First-principles data

* hexagonal WSi₂N₄ (No. 194): HSE06 theoretical least direct gap 2.99 eV, theoretical band gap with spin-orbit coupling 2.56 eV